Simulation summary

With r²SCAN, we obtain for a C_{O}-N_{O} pair in monoclinic hafnium(IV) oxide (P21/c, no. 14) (remark: a level of C_O–N_O may be missing) a binding energy of the complex for (C_{O}-N_{O})^{3+} formed from C_{O}^{4+} + N_{O}^{-} (> 0 is attractive) of 3.24 eV, a binding energy of the complex for (C_{O}-N_{O})^{2+} formed from C_{O}^{3+} + N_{O}^{-} (> 0 is attractive) of 2.88 eV, a binding energy of the complex for (C_{O}-N_{O})^{+} formed from C_{O}^{2+} + N_{O}^{-} (> 0 is attractive) of 2.52 eV and a binding energy of the complex for (C_{O}-N_{O})^{3-} formed from C_{O}^{2-} + N_{O}^{-} (> 0 is attractive) of -0.52 eV.